Relaxed structures from a DFT study of an N vacancy near the interface of Al2SiO5 on GaN(0001)

They can include metastable forms and reference structures, such as a clean host or a free molecule. Learned potentials proposed many of the starting structures, and made any amorphous part.

A periodic cell (Al30Ga75H4N74O76Si15, charge +1), relaxed in r2SCAN:
274
Lattice="11.4785 0 0 -0.4415 11.47 0 0.5053 -0.5656 23.5528" pbc="T T T"
N 3.587 0.927 0.033
N 7.237 8.611 0.048
N 0.995 10.14 0.041
N 0.468 1.666 0.063
N 2.695 3.967 0.086
N 8.073 5.558 0.079
N 10.282 7.851 0.066
N 9.382 10.875 0.082
Ga 8.459 0.727 0.5
Ga 5.385 1.499 0.495
Ga 7.571 3.738 0.547
Ga 3.636 7.537 0.537
Ga 10.686 3.008 0.646
Ga 4.507 4.521 0.577
Ga 1.415 5.3 0.625
Ga 9.876 6.008 0.607
Ga 6.694 6.831 0.623
Ga 5.847 9.837 0.564
Ga 2.817 10.557 0.591
Ga 2.243 2.196 0.687
Ga 0.586 8.335 0.656
Ga 8.936 9.084 0.724
Ga -0.33 11.381 0.719
N 8.47 0.691 2.486
N 5.396 1.45 2.483
N 7.598 3.745 2.518
N 3.615 7.567 2.539
N 5.844 9.884 2.535
N 2.291 2.196 2.617
N 10.689 2.983 2.595
N 4.509 4.504 2.553
N 1.425 5.3 2.581
N 9.825 6.043 2.57
N 6.722 6.814 2.584
N 0.562 8.338 2.594
N 8.946 9.103 2.643
N 2.756 10.622 2.56
N -0.345 11.38 2.641
Ga 6.714 0.19 3.166
Ga 3.644 0.929 3.188
Ga 0.526 1.704 3.244
Ga 8.909 2.471 3.17
Ga 5.833 3.235 3.155
Ga 2.749 4.004 3.184
Ga 11.141 4.771 3.209
Ga 8.045 5.53 3.176
Ga 4.945 6.294 3.167
Ga 1.883 7.066 3.231
Ga 10.274 7.819 3.228
Ga 7.154 8.597 3.202
Ga 4.077 9.344 3.176
Ga 1.004 10.119 3.237
Ga 9.349 10.901 3.223
N 6.717 0.186 5.138
N 8.922 2.466 5.132
N 5.833 3.238 5.122
N 8.046 5.53 5.14
N 4.944 6.299 5.133
N 3.63 0.939 5.161
N 0.535 1.698 5.198
N 2.742 3.997 5.15
N 11.142 4.762 5.16
N 1.867 7.068 5.184
N 10.268 7.834 5.182
N 7.153 8.6 5.161
N 4.066 9.36 5.154
N 0.992 10.127 5.198
N 9.363 10.895 5.175
Ga 11.569 -0.087 5.826
Ga 8.48 0.694 5.79
Ga 5.394 1.465 5.758
Ga 2.306 2.221 5.785
Ga 10.683 2.982 5.78
Ga 7.599 3.743 5.757
Ga 4.509 4.518 5.758
Ga 1.428 5.276 5.786
Ga 9.816 6.04 5.769
Ga 6.708 6.804 5.761
Ga 3.641 7.573 5.794
Ga 0.554 8.345 5.825
Ga 8.921 9.103 5.79
Ga 5.826 9.869 5.787
Ga 2.756 10.63 5.816
N 8.486 0.688 7.748
N 5.382 1.478 7.727
N 10.693 2.976 7.737
N 7.603 3.735 7.718
N 4.5 4.52 7.716
N 1.431 5.279 7.739
N 9.829 6.038 7.717
N 6.702 6.8 7.718
N 8.921 9.096 7.749
N 11.561 -0.097 7.802
N 2.294 2.224 7.777
N 3.639 7.574 7.75
N 0.566 8.366 7.791
N 5.813 9.87 7.751
N 2.751 10.649 7.828
Ga 6.707 0.194 8.337
Ga 5.826 3.27 8.35
Ga 8.049 5.536 8.302
Ga 3.639 0.974 8.355
Ga 0.514 1.696 8.385
Ga 8.933 2.473 8.371
Ga 2.753 4.027 8.385
Ga 11.149 4.759 8.351
Ga 4.945 6.286 8.39
Ga 1.883 7.056 8.384
Ga 10.262 7.823 8.351
Ga 7.147 8.58 8.359
Ga 4.064 9.333 8.432
Ga 9.337 10.867 8.422
Ga 0.984 10.145 8.467
N 8.064 5.537 10.23
N 6.648 0.231 10.264
N 8.959 2.476 10.337
N 5.809 3.263 10.297
N 11.167 4.743 10.305
N 1.886 7.035 10.322
N 10.274 7.798 10.293
N 7.123 8.569 10.303
N 0.55 1.671 10.35
N 2.752 3.997 10.359
N 4.945 6.243 10.354
N 4.056 9.272 10.402
N 9.286 10.856 10.407
N 0.961 10.158 10.5
Ga 2.372 2.16 10.829
Ga 5.315 1.479 10.886
Ga 7.603 3.781 10.851
Ga 9.818 6.017 10.851
Ga 6.72 6.773 10.895
Ga 0.531 8.269 10.93
Ga 5.833 9.882 10.914
Ga 8.404 0.713 10.966
Ga 10.722 2.991 10.974
Ga 1.425 5.277 10.968
Ga 8.887 9.015 11.012
Ga 11.461 -0.06 11.056
Ga 4.508 4.498 11.055
Ga 3.637 7.45 11.111
Ga 2.706 10.26 11.29
H 9.007 8.647 12.488
O 6.03 10.358 12.611
O 2.273 2.016 12.692
O 7.554 3.82 12.696
O 9.788 5.654 12.696
O 6.839 6.4 12.679
O 0.98 8.261 12.716
O 8.338 1.081 12.83
O 5.427 1.793 12.754
O 11.086 0.368 12.9
O 11.14 3.15 12.872
O 4.159 4.154 12.922
O 1.181 5.467 12.865
O 3.566 7.073 12.898
O 3.357 10.407 12.945
Al 7.09 2.247 13.394
Al 0.64 1.759 13.497
Al 11.138 4.824 13.496
Al 8.187 5.416 13.51
Al 3.87 2.221 13.605
Al 2.183 6.613 13.828
Al 9.5 0.189 13.892
O 8.144 10.095 14.021
Si 6.456 10.079 14.105
Si 0.557 8.821 14.172
Al 6.36 7.04 14.29
O 1.34 10.205 14.449
Si 2.876 10.785 14.44
Si 4.298 4.742 14.463
O 10.498 8.87 14.459
O 8.134 7.031 14.618
O 5.937 8.647 14.615
O 3.474 0.882 14.653
O 5.578 5.585 14.847
O 8.769 4.462 14.874
Al 8.842 8.63 14.856
O 7.068 2.408 15.06
O 4.096 3.231 15.137
O 2.969 5.497 15.113
O 1.162 7.531 15.051
O 6.464 -0.282 15.164
O 0.834 1.723 15.166
O 11.199 5.249 15.265
O 9.739 0.785 15.46
O 3.555 10.269 15.882
Si 9.768 4.758 16.035
Al 0.097 6.761 16.43
O 8.629 9.248 16.419
Al 1.079 0.856 16.583
Si 6.678 2.448 16.571
Al 5.63 -0.366 16.676
Al 3.65 2.409 16.772
O 5.316 1.527 16.852
O 10.117 3.38 16.869
O 0.772 10.607 16.884
Al 9.504 1.379 17.017
O 1.769 3.526 16.99
Al 2.784 5.055 16.992
O 9.699 6.122 16.953
O 6.618 3.904 17.212
O 2.702 0.998 17.318
O 1.464 6.201 17.416
O 11.162 8.176 17.365
Al 2.662 10.658 17.432
O 7.782 1.614 17.512
Al 0.238 3.261 17.736
O 4.022 3.901 17.749
O 3.89 6.62 17.695
O 6.71 6.796 17.722
Si 8.15 9.714 17.834
O 6.535 10.143 17.759
O 11.317 1.406 17.887
Si 0.389 9.44 17.965
O 9.37 -0.265 18.229
Al 8.429 6.745 18.228
O 2.021 9.072 18.204
O 4.22 10.828 18.239
Si 5.323 6.912 18.521
Al 2.414 7.343 18.454
Al 5.58 4.097 18.595
O 8.444 8.455 18.823
O 11.315 4.119 19.192
Al 5.451 10.074 19.231
O 11.233 10.195 19.207
Al 10.75 0.157 19.26
O 8.816 5.315 19.268
O 4.969 8.317 19.274
Al 7.542 1.727 19.381
O 9.165 2.547 19.436
O 5.391 5.598 19.548
O 6.204 2.821 19.632
Si 9.747 4.095 19.671
O 7.099 0.077 19.963
O 2.064 6.964 20.052
O 10.679 0.905 20.91
O 5.355 10.028 21.092
O 1.742 -0.37 21.298
O 7.664 1.972 21.341
O 1.414 2.567 21.304
O 10.103 3.816 21.3
O 2.327 4.727 21.306
O 9.387 7.301 21.3
O 6.355 7.5 21.348
O 8.047 9.859 21.348
O 4.611 2.612 21.412
O 2.93 9.048 21.363
Al 9.433 2.141 21.548
Si 6.241 2.935 21.511
O 6.697 4.478 21.499
Al 5.671 5.877 21.503
O 0.282 6.026 21.473
Si 2.419 6.355 21.495
O 4.052 6.682 21.502
Al 4.609 8.44 21.533
O 0.232 8.65 21.453
Si 6.761 10.806 21.483
Al 0.456 4.233 21.557
Al 7.932 8.141 21.698
Al 0.831 0.992 21.76
Al 3.049 3.205 21.789
Si 1.52 9.594 21.815
Si 10.873 7.318 21.859
H 4.043 0.362 22.565
H 8.54 5.004 22.611
H 9.891 10.231 22.616
N 7.18 -0.339 23.259
N 9.465 1.935 23.439
N 6.315 2.694 23.419
N 2.315 6.525 23.372
N 11.691 4.171 23.509
N 5.474 5.72 23.531
N 4.629 8.741 23.5

A periodic cell (Al30Ga75H4N74O76Si15, charge +2, net moment 1 μB), relaxed in r2SCAN:
274
Lattice="11.4785 0 0 -0.4415 11.47 0 0.5053 -0.5656 23.5528" pbc="T T T"
N 3.584 0.919 0.035
N 0.987 10.128 0.039
N 0.463 1.657 0.057
N 2.695 3.954 0.081
N 8.07 5.546 0.085
N 10.273 7.837 0.056
N 7.232 8.607 0.06
N 9.375 10.864 0.089
Ga 8.45 0.705 0.528
Ga 5.381 1.494 0.495
Ga 3.636 7.529 0.546
Ga 7.563 3.735 0.574
Ga 4.507 4.51 0.573
Ga 1.407 5.282 0.619
Ga 9.874 5.997 0.606
Ga 6.695 6.823 0.635
Ga 5.841 9.832 0.574
Ga 2.808 10.551 0.597
Ga 2.24 2.186 0.69
Ga 10.693 2.997 0.666
Ga 0.574 8.323 0.651
Ga 8.937 9.071 0.732
Ga -0.335 11.373 0.72
N 8.466 0.678 2.506
N 5.393 1.442 2.485
N 7.593 3.736 2.537
N 3.615 7.553 2.543
N 5.843 9.877 2.543
N 2.289 2.186 2.623
N 10.689 2.973 2.612
N 4.509 4.491 2.553
N 1.423 5.286 2.58
N 9.824 6.031 2.573
N 6.721 6.804 2.595
N 0.558 8.324 2.591
N 2.753 10.612 2.566
N -0.349 11.372 2.643
N 8.945 9.092 2.651
Ga 6.708 0.182 3.18
Ga 3.642 0.919 3.198
Ga 8.907 2.462 3.185
Ga 5.828 3.223 3.17
Ga 2.749 3.993 3.192
Ga 11.141 4.763 3.22
Ga 8.046 5.522 3.191
Ga 4.946 6.279 3.177
Ga 1.88 7.053 3.23
Ga 10.271 7.806 3.235
Ga 7.154 8.588 3.213
Ga 4.077 9.333 3.18
Ga 0.998 10.106 3.236
Ga 9.348 10.888 3.235
Ga 0.526 1.692 3.256
N 5.832 3.224 5.138
N 4.949 6.28 5.147
N 6.715 0.18 5.151
N 3.63 0.925 5.177
N 0.535 1.687 5.212
N 8.919 2.459 5.151
N 2.746 3.985 5.168
N 11.144 4.756 5.173
N 8.048 5.519 5.158
N 1.869 7.056 5.187
N 10.265 7.823 5.192
N 7.155 8.589 5.173
N 4.072 9.343 5.156
N 0.984 10.114 5.197
N 9.361 10.884 5.187
Ga 11.567 -0.1 5.834
Ga 8.479 0.683 5.803
Ga 5.394 1.454 5.782
Ga 2.304 2.208 5.801
Ga 10.683 2.975 5.787
Ga 7.593 3.734 5.776
Ga 4.515 4.501 5.781
Ga 1.432 5.267 5.796
Ga 9.816 6.032 5.786
Ga 6.711 6.796 5.777
Ga 3.645 7.558 5.795
Ga 0.553 8.332 5.826
Ga 8.922 9.093 5.804
Ga 5.83 9.862 5.795
Ga 2.753 10.604 5.809
N 10.694 2.976 7.749
N 7.59 3.729 7.744
N 9.832 6.034 7.741
N 6.71 6.795 7.741
N 11.556 -0.106 7.816
N 8.486 0.683 7.764
N 5.374 1.463 7.761
N 2.295 2.201 7.809
N 4.516 4.495 7.755
N 1.441 5.268 7.758
N 3.652 7.556 7.753
N 0.568 8.349 7.792
N 8.925 9.091 7.77
N 5.827 9.873 7.761
N 2.745 10.604 7.807
Ga 3.628 0.916 8.317
Ga 8.053 5.527 8.327
Ga 6.71 0.196 8.364
Ga 0.502 1.687 8.387
Ga 8.93 2.472 8.37
Ga 5.831 3.237 8.405
Ga 2.761 4.007 8.387
Ga 11.154 4.757 8.36
Ga 4.953 6.273 8.402
Ga 1.895 7.055 8.386
Ga 10.27 7.824 8.368
Ga 7.151 8.58 8.376
Ga 4.084 9.316 8.423
Ga 9.332 10.863 8.444
Ga 0.979 10.126 8.464
N 6.679 0.248 10.298
N 8.951 2.49 10.323
N 11.183 4.753 10.331
N 8.082 5.535 10.263
N 1.914 7.052 10.329
N 10.306 7.824 10.316
N 7.13 8.575 10.33
O 3.574 0.894 10.37
N 0.489 1.679 10.373
N 5.828 3.24 10.405
N 2.767 3.989 10.378
N 4.952 6.24 10.373
N 4.089 9.297 10.385
N 9.283 10.861 10.446
N 0.975 10.167 10.504
Ga 2.229 2.239 10.884
Ga 7.632 3.774 10.921
Ga 9.843 6.047 10.854
Ga 6.729 6.774 10.895
Ga 5.853 9.899 10.942
Ga 8.418 0.751 11.004
Ga 10.679 3.01 10.968
Ga 1.452 5.303 10.953
Ga 0.581 8.3 10.951
Ga 8.898 9.014 11.03
Ga 11.468 -0.08 11.056
Ga 5.425 1.463 11.101
Ga 4.517 4.5 11.066
Ga 3.663 7.505 11.113
Ga 2.782 10.471 11.142
H 8.96 8.596 12.508
O 6.046 10.504 12.625
O 2.132 2.154 12.745
O 7.865 3.889 12.739
O 9.889 5.792 12.735
O 6.869 6.406 12.689
O 8.504 1.23 12.838
O 1.011 8.166 12.761
O 11.119 0.34 12.937
O 11.023 3.174 12.932
O 1.267 5.428 12.87
O 3.628 7.039 12.892
O 3.345 10.315 12.866
O 4.237 4.056 12.976
Al 0.549 1.784 13.526
Al 11.202 4.874 13.472
Al 8.278 5.524 13.481
Al 3.67 2.362 13.655
Al 2.194 6.681 13.793
Al 9.538 0.22 13.86
Al 8.244 2.64 13.992
O 8.19 10.17 14.004
Si 6.492 10.159 14.105
Si 0.579 8.838 14.175
Al 6.371 7.042 14.287
Si 2.909 10.768 14.342
O 10.515 8.904 14.448
O 1.351 10.236 14.405
O 3.575 0.87 14.472
Si 4.301 4.762 14.506
O 6.041 8.682 14.549
O 8.17 7.004 14.645
O 8.839 4.333 14.841
Al 8.851 8.648 14.817
O 6.817 2.501 14.932
O 5.584 5.603 14.869
O 2.977 5.552 15.113
O 1.189 7.571 15.087
O 6.516 -0.258 15.212
O 9.395 1.363 15.212
O 0.729 1.643 15.192
O 3.975 3.271 15.203
O 11.206 5.288 15.248
O 3.555 10.301 15.825
Si 9.813 4.781 16.034
O 8.633 9.35 16.348
Al 0.131 6.799 16.429
Si 6.57 2.478 16.494
Al 1.083 0.825 16.609
Al 5.616 -0.33 16.676
O 5.234 1.554 16.837
Al 3.585 2.466 16.863
O 10.166 3.42 16.863
O 9.659 6.136 16.911
O 0.761 10.575 16.858
Al 9.448 1.553 16.998
O 1.804 3.516 16.979
Al 2.806 5.099 17.002
O 6.562 3.927 17.164
O 2.697 0.981 17.29
O 7.695 1.635 17.412
O 1.458 6.2 17.436
O 11.138 8.172 17.387
Al 2.659 10.626 17.388
Al 0.281 3.26 17.75
O 3.881 6.637 17.703
O 6.709 6.815 17.714
O 11.311 1.418 17.839
O 4.003 3.941 17.817
Si 8.138 9.753 17.782
O 6.522 10.156 17.751
Si 0.365 9.444 17.978
O 9.35 -0.195 18.129
Al 8.425 6.755 18.232
O 2 9.072 18.214
O 4.203 10.82 18.213
Si 5.326 6.93 18.523
Al 2.407 7.348 18.489
Al 5.595 4.123 18.601
O 8.466 8.489 18.747
Al 10.696 0.201 19.229
O 9.173 2.535 19.216
O 11.331 4.103 19.197
O 8.835 5.302 19.233
Al 5.44 10.084 19.224
O 11.185 10.239 19.18
Al 7.542 1.736 19.333
O 4.961 8.332 19.264
O 5.412 5.622 19.549
O 6.219 2.836 19.612
Si 9.742 4.055 19.628
O 7.093 0.092 19.951
O 2.045 6.953 20.079
O 10.653 0.918 20.897
O 5.344 10.042 21.084
O 1.718 -0.391 21.287
O 7.709 2.011 21.286
O 1.418 2.553 21.285
O 10.07 3.743 21.25
O 2.318 4.722 21.308
O 9.363 7.32 21.282
O 8.039 9.864 21.33
O 4.625 2.638 21.394
O 11.68 5.984 21.445
O 6.347 7.52 21.35
O 0.229 8.625 21.44
O 2.926 9.045 21.361
Si 6.258 2.949 21.498
Al 0.439 4.216 21.535
O 6.713 4.492 21.489
Al 5.684 5.888 21.516
Si 2.445 6.344 21.509
O 4.064 6.683 21.499
Al 4.607 8.451 21.547
Si 6.755 10.811 21.475
Al 9.438 2.105 21.64
Al 7.922 8.153 21.72
Al 0.826 0.982 21.75
Al 3.051 3.199 21.783
Si 10.85 7.299 21.844
Si 1.508 9.578 21.813
H 4.039 0.348 22.566
H 8.527 4.988 22.616
H 9.88 10.223 22.622
N 7.179 -0.339 23.253
N 6.324 2.686 23.402
N 2.309 6.513 23.366
N 9.459 1.917 23.491
N 11.68 4.152 23.496
N 5.476 5.714 23.532
N 4.624 8.736 23.506

A periodic cell (Al30Ga75H4N74O76Si15, charge +2, net moment 1 μB), relaxed in r2SCAN:
274
Lattice="11.4785 0 0 -0.4415 11.47 0 0.5053 -0.5656 23.5528" pbc="T T T"
N 3.575 0.918 0.033
N 0.984 10.133 0.037
N 0.454 1.66 0.068
N 2.676 3.96 0.078
N 8.05 5.548 0.092
N 10.269 7.842 0.065
N 7.222 8.591 0.059
N 9.368 10.862 0.086
Ga 8.448 0.716 0.504
Ga 5.373 1.482 0.492
Ga 7.553 3.727 0.548
Ga 3.616 7.524 0.525
Ga 10.67 3.009 0.634
Ga 4.485 4.511 0.572
Ga 1.395 5.295 0.608
Ga 9.86 5.996 0.597
Ga 6.672 6.816 0.629
Ga 0.575 8.325 0.648
Ga 5.835 9.823 0.561
Ga 2.803 10.549 0.585
Ga 2.23 2.19 0.681
Ga 8.923 9.071 0.726
Ga -0.345 11.371 0.712
N 8.451 0.68 2.489
N 5.377 1.437 2.486
N 7.577 3.734 2.519
N 3.594 7.554 2.532
N 5.825 9.872 2.533
N 2.272 2.188 2.617
N 10.666 2.976 2.589
N 4.488 4.495 2.551
N 1.403 5.292 2.574
N 9.804 6.034 2.566
N 6.697 6.803 2.591
N 0.541 8.328 2.589
N 8.924 9.092 2.646
N 2.737 10.612 2.56
N -0.367 11.371 2.636
Ga 5.812 3.227 3.143
Ga 6.697 0.175 3.159
Ga 3.623 0.919 3.179
Ga 0.5 1.696 3.226
Ga 8.888 2.461 3.163
Ga 2.726 3.999 3.169
Ga 11.12 4.763 3.197
Ga 8.025 5.52 3.168
Ga 4.921 6.284 3.163
Ga 1.862 7.057 3.221
Ga 10.253 7.808 3.22
Ga 7.133 8.586 3.199
Ga 4.059 9.329 3.16
Ga 0.98 10.108 3.222
Ga 9.328 10.89 3.217
N 6.695 0.168 5.138
N 8.894 2.454 5.131
N 5.81 3.233 5.116
N 2.717 3.993 5.144
N 8.021 5.519 5.138
N 4.917 6.288 5.135
N 4.044 9.34 5.141
N 3.605 0.929 5.172
N 0.504 1.69 5.188
N 11.116 4.753 5.155
N 1.842 7.06 5.182
N 10.239 7.825 5.179
N 7.123 8.591 5.163
N 0.959 10.116 5.186
N 9.336 10.884 5.172
Ga 5.388 1.458 5.725
Ga 2.267 2.223 5.746
Ga 7.576 3.734 5.749
Ga 4.484 4.508 5.749
Ga 11.54 -0.095 5.811
Ga 8.458 0.682 5.785
Ga 10.653 2.974 5.768
Ga 1.399 5.27 5.772
Ga 9.789 6.03 5.757
Ga 6.682 6.794 5.75
Ga 3.615 7.561 5.792
Ga 0.523 8.335 5.812
Ga 8.891 9.094 5.78
Ga 5.793 9.854 5.788
Ga 2.729 10.596 5.774
N 5.371 1.471 7.716
N 10.66 2.967 7.731
N 7.572 3.724 7.717
N 4.473 4.504 7.717
N 1.401 5.266 7.733
N 9.8 6.028 7.71
N 6.673 6.79 7.711
N 8.882 9.089 7.745
N 11.527 -0.097 7.789
N 8.455 0.675 7.751
N 2.257 2.223 7.774
N 3.61 7.565 7.758
N 0.532 8.362 7.782
N 5.762 9.857 7.763
N 2.721 10.62 7.797
Ga 3.608 0.95 8.133
Ga 6.68 0.173 8.329
Ga 5.8 3.261 8.344
Ga 11.116 4.749 8.336
Ga 8.019 5.528 8.288
Ga 10.223 7.817 8.326
Ga 0.474 1.688 8.373
Ga 8.901 2.462 8.363
Ga 2.727 4.024 8.371
Ga 4.922 6.274 8.377
Ga 1.848 7.049 8.361
Ga 7.106 8.571 8.353
Ga 0.954 10.15 8.447
Ga 9.309 10.854 8.416
Ga 4.015 9.32 8.47
N 8.034 5.531 10.22
N 6.632 0.197 10.261
N 0.488 1.676 10.348
N 8.917 2.462 10.337
N 5.785 3.257 10.306
N 11.132 4.73 10.295
N 4.929 6.214 10.345
N 1.84 7.038 10.306
N 10.22 7.792 10.276
N 7.062 8.564 10.294
N 2.725 4.023 10.363
N 0.922 10.177 10.437
N 9.265 10.837 10.413
N 3.971 9.246 10.462
Ga 9.787 6.012 10.831
Ga 0.467 8.287 10.848
Ga 2.19 2.299 10.909
Ga 7.592 3.789 10.859
Ga 6.697 6.768 10.896
Ga 5.757 9.853 10.937
Ga 8.4 0.683 10.971
Ga 5.467 1.496 10.97
Ga 10.66 2.995 10.99
Ga 1.369 5.306 10.956
Ga 8.827 9.002 11.007
Ga 11.444 -0.077 11.053
Ga 4.491 4.493 11.068
Ga 3.614 7.402 11.085
Ga 2.53 9.997 11.511
H 8.904 8.55 12.461
O 1.173 8.636 12.559
O 6.073 10.381 12.6
O 2.294 2 12.723
O 7.575 3.83 12.706
O 9.798 5.667 12.669
O 6.854 6.404 12.679
O 8.378 1.086 12.827
O 5.493 1.799 12.811
O 11.122 0.365 12.907
O 11.161 3.154 12.875
O 4.174 4.145 12.938
O 1.155 5.502 12.853
O 3.557 7.038 12.878
O 3.383 10.577 12.977
Al 7.168 2.259 13.437
Al 0.639 1.758 13.546
Al 11.116 4.832 13.512
Al 8.217 5.432 13.511
Al 3.912 2.225 13.619
Al 9.537 0.19 13.889
Al 2.265 6.484 13.865
O 8.201 10.092 13.981
Si 0.66 8.873 14.099
Si 6.512 10.085 14.09
Al 6.412 7.062 14.292
O 10.577 8.838 14.275
Si 4.384 4.725 14.486
Si 2.931 10.846 14.507
O 8.185 7.044 14.601
O 5.962 8.663 14.592
O 1.416 10.219 14.552
O 3.512 0.95 14.751
O 8.888 4.483 14.843
Al 8.938 8.633 14.798
O 5.638 5.604 14.851
O 1.218 7.521 14.898
O 7.23 2.423 15.097
O 4.255 3.215 15.138
O 3.019 5.418 15.134
O 6.549 -0.273 15.154
O 0.892 1.764 15.201
O 11.252 5.289 15.266
O 9.791 0.807 15.441
O 3.645 10.317 15.916
Si 9.829 4.792 16.059
Al 0.16 6.807 16.364
O 8.711 9.272 16.354
Si 6.823 2.449 16.601
Al 5.736 -0.402 16.682
Al 1.211 1.039 16.687
Al 3.892 2.341 16.731
O 5.483 1.491 16.853
O 10.131 3.447 16.943
Al 9.584 1.302 17.035
Al 2.77 5.012 17.041
O 9.741 6.167 16.956
O 0.882 10.767 16.959
O 1.666 3.588 17.103
O 6.681 3.9 17.233
O 11.25 8.304 17.152
O 2.846 1.087 17.387
O 1.503 6.267 17.37
Al 2.744 10.721 17.477
O 7.894 1.616 17.558
O 4.062 3.86 17.703
O 3.917 6.587 17.691
O 6.734 6.795 17.7
O 6.607 10.117 17.731
Si 8.226 9.696 17.782
Al 11.662 3.32 17.884
Si 0.46 9.501 17.903
O 11.339 1.445 17.952
O 9.448 -0.29 18.193
Al 8.446 6.741 18.212
O 2.08 9.101 18.168
O 4.314 10.845 18.256
Al 2.466 7.372 18.436
Si 5.35 6.895 18.506
Al 5.604 4.078 18.595
O 8.517 8.446 18.769
O 4.997 8.308 19.239
Al 5.526 10.049 19.228
O 11.258 10.145 19.184
Al 10.792 0.116 19.287
O 8.792 5.331 19.274
Al 7.554 1.709 19.415
O 11.295 4.151 19.367
O 9.15 2.571 19.531
O 5.414 5.583 19.534
O 6.196 2.783 19.624
Si 9.689 4.128 19.767
O 7.165 0.031 19.951
O 2.065 6.969 20.018
O 10.666 0.888 20.919
O 5.375 10.01 21.083
O 1.724 -0.37 21.29
O 1.393 2.56 21.295
O 2.319 4.719 21.274
O 9.383 7.272 21.302
O 6.347 7.482 21.346
O 7.625 1.927 21.365
O 4.589 2.594 21.409
O 10.024 3.854 21.389
O 2.924 9.055 21.353
O 8.059 9.821 21.364
Si 6.215 2.909 21.523
Al 0.431 4.234 21.501
O 6.675 4.453 21.492
Al 5.654 5.862 21.499
O 0.312 6.046 21.476
Si 2.391 6.349 21.47
O 4.035 6.677 21.484
Al 4.598 8.435 21.538
O 0.216 8.656 21.454
Si 6.781 10.781 21.491
Al 9.405 2.138 21.555
Al 7.926 8.106 21.717
Al 0.817 0.989 21.769
Al 3.028 3.199 21.779
Si 1.51 9.594 21.808
Si 10.869 7.319 21.861
H 4.031 0.355 22.564
H 8.52 4.991 22.625
H 9.871 10.216 22.62
N 7.175 -0.358 23.263
N 9.446 1.921 23.445
N 6.293 2.682 23.427
N 2.304 6.518 23.362
N 11.677 4.167 23.491
N 5.457 5.708 23.526
N 4.616 8.731 23.499
